Simulation summary

At the r2SCAN+rVV10 level, monoclinic Hg2Rb2Te2Se (space group C2/m) shows a nearest neighbours (Hg–Se) of 2.62 Å, a nearest neighbours (Hg–Te) of 2.83 Å and a nearest neighbours (Rb–Se) of 3.33 Å. At the r2SCAN level, orthorhombic SnSr3Ge3 (space group Cmcm) shows a plasma frequency of 2.08 eV, a rms Fermi velocity of 3.63 ×10⁵ m/s, a resistivity times mean free path of 46.6 ×10⁻¹⁶ Ω m², a lowest plasma frequency of 1.64 eV, a highest plasma frequency of 2.40 eV and a resistivity times mean free path along best axis of 36.3 ×10⁻¹⁶ Ω m². At the r2SCAN level, orthorhombic In9Pt4Sc11 (space group Cmmm) shows an electrons per atom (filled shells, In 5p) of 2.5 and a band centre from the Fermi level (filled shells, In 5p) of -2.69 eV. At the r2SCAN level, monoclinic Zn11HfMg (space group C2/m) shows a states at Fermi level with spin-orbit coupling of 0.23 per eV per atom and a cohesive energy with spin-orbit coupling of 1.91 eV/atom. At the r2SCAN level, monoclinic RuCo2Zr8 (space group C2/m) shows a mean Bader charge (Zr) of 0.87 e, a mean Bader charge (Co) of -2.16 e and a mean Bader charge (Ru) of -2.61 e. At the r2SCAN+U level, monoclinic PuNpO6Br2 (space group C2/m) shows a spin polarisation of current of -19 %. According to r2SCAN, monoclinic AuNa2F8 (space group C2/m) has a magnetisation of 0.076 T. At the r2SCAN+rVV10 level, CeMgI6 (space group P-31m) shows a hole mass (in the ab plane) of 1.2 m_e and a hole mass (along c) of 1.6 m_e. At the r2SCAN+U+rVV10 level, rhombohedral VNa3K3Br8 (space group R-3m) shows an electron density of states mass of 2.0 m_e, an effective density of conduction states at 300 K of 7.1e+19 per cm³, a distance to the next conduction band of its spin of 0.21 eV, a distance to the conduction bottom of the other spin of 0.34 eV, a hole mass of 27 m_e and a hole density of states mass of 15 m_e. At the r2SCAN level, maghrebite (MgAl2(AsO4)2(OH)2·8H2O) shows an elastic constant (C45) of 0.2 GPa, an elastic constant (C46) of 1.8 GPa and an elastic constant (C56) of -2.6 GPa. At the r2SCAN+rVV10 level, Sb4As3Se (space group Pm) shows a resistivity times mean free path along worst axis of 35.1 ×10⁻¹⁶ Ω m². At the r2SCAN+U+rVV10 level, MnGe2Cl6 (space group C2/m) shows a mean Bader charge (Mn) of 1.45 e, a mean Bader charge (Ge) of 1.18 e and a mean Bader charge (Cl) of -0.63 e.